Calculated properties

OH-terminated SiO$_2$(101) (α-cristobalite, single silanols, 4.9 OH nm⁻²), etch step (*O)Si(OH)3 + H3PO4(g) → *OH + Si(OH)3(OPO(OH)2)(g) (H3PO4 breaking the last Si-O back bond; once the site has reacted with 2 H2O), 1.63 nm² cell | transition-state theory on rev-vdW-DF2//r2SCAN+rVV10 (remark: r2SCAN+rVV10 missed its lab check on barriers) | common logarithm of the rate in s⁻¹ per empty site for crossing the barrier from the gas at 1 Torr and 250 °C -6.6 | common logarithm of the rate in s⁻¹ per empty site for crossing the barrier from the gas at 1 Torr and 600 °C -4.3 | log₁₀ of the surface reaction rate constant k (s⁻¹) from the adsorbed state at 25 °C -18.3 | log₁₀ of the surface reaction rate constant k (s⁻¹) from the adsorbed state at 250 °C -5.3 | log₁₀ of the surface reaction rate constant k (s⁻¹) from the adsorbed state at 600 °C 1.7